Simulation summary

Q: What does DFT-PBE give for Pb2HfTiO6 (Fm-3m) (remark: doubtful: it includes the strain energy of another functional's geometry)?
A: The formation energy per atom is -2.47 eV per atom.

Q: What does GW (G₀W₀@PBE) give for tetragonal lead titanate?
A: The calculated smallest direct gap is 3.905 eV.

Task: estimate the TPSS result for In8GeSiO16 (P-1) (at 6 GPa).
Answer: average electron effective mass 0.21 m_0

Task: estimate the GFN1-xTB (tight binding) result for Sn2GeSi (P3m1) (+0.75% biaxial strain in the (0001) plane).
Answer: frequency of the lowest Γ-point optical mode (negative values denote imaginary frequencies) 26.27 1/cm

Q: What does DFT-PBEsol give for Ca2H3AsO6 (P-62m, #189) (remark: doubtful: the cell is unstable against strain in DFT)?
A: The bulk elastic modulus is 65 GPa.

Q: What does DFT (r2SCAN) give for Pd3As (I-4, #82)?
A: The lattice parameter along the a axis is 10.07 Å, the lattice constant c is 4.843 Å, the density ρ is 10.65 g/cm^3, the average nearest-neighbour interatomic distance is 2.496 Å, the shortest As nearest-neighbour distance is 2.472 Å and the distance from As to its farthest first-shell neighbor is 2.691 Å.
When it is measured, a = 9.974, c = 4.822 Å (Fe3P type, powder X-ray diffraction) and the density is 10.91 g/cm³ (Fe3P type, X-ray density).

Q: What does optB86b-vdW give for trigonal tellurium (P3221, #154) (+1% [1-100] uniaxial strain) (remark: doubtful: the gap is so narrow that the bands may be crossed or inverted)?
A: The calculated smallest direct gap is 0.070 eV.
In experiments on unstrained Te (P3121), the band gap is 0.34 eV (direct).

Task: estimate the DFT (LDA) result for AgCrSe2 (R3m) (+1% biaxial strain in the (0001) plane).
Answer: maximum site-projected spin moment 3.227 Bohr magnetons, strain energy E_s 1.121 meV atom⁻¹ and average in-plane normal stress (+ tensile, − compressive) 0.899 GPa
When unstrained AgCrSe2 (R3m) is measured, the ordered moment is 2.7 μB (for Cr, neutron diffraction).

Q: What does DFT-PBEsol give for MnFe2CoGe2 (P3m1, #156)?
A: The net magnetization is 0.67 μ_B/atom.

Task: estimate the DFT-PBE result for GeSiN2O (Cm, #8).
Answer: V/N 13.1 Å³/atom

Q: What does DFT-PBE give for Na2LiFeF6 (P-3m1, #164)?
A: The density ρ is 2.766 g/cm^3, the average nearest-neighbour interatomic distance is 2.052 Å, the lattice parameter along the a axis is 5.560 Å, the lattice constant c is 4.996 Å and the mean Na-site bond distance (CN = 12) is 2.857 Å.

Q: What does DFT (r2SCAN) give for TaW6 (C2/m, #12) ((001) plane strained biaxially by -2.4%) (remark: doubtful)?
A: The strain energy E_s is 33.28 meV atom⁻¹.

Task: estimate the DFT-PBE result for a sheet of SnPtS3Se.
Answer: formation energy per atom -0.40 eV per atom

Task: estimate the DFT-PBE result for Sn2CdSeTe2 (P3m1, #156).
Answer: Hill-averaged shear modulus G_H 17.52 GPa, aggregate Young's modulus Y (VRH) 46.13 GPa, elastic stiffness coefficient c11 61.40 GPa, elastic stiffness coefficient c12 23.34 GPa, elastic stiffness coefficient c13 36.65 GPa and elastic stiffness coefficient c33 65.35 GPa

Task: estimate the DFT-PBEsol result for PdNi6In5 (Imm2, #44) ((001) plane strained biaxially by -1%).
Answer: DOS near E_F (about ±0.4 eV) 0.585 states/eV per atom, strain energy E_s 2.251 meV atom⁻¹ and average in-plane normal stress (+ tensile, − compressive) -2.129 GPa

Q: What does DFT-PBE give for La2LuAlO6 (C2/m)?
A: The average electron effective mass is 1.20 m_0.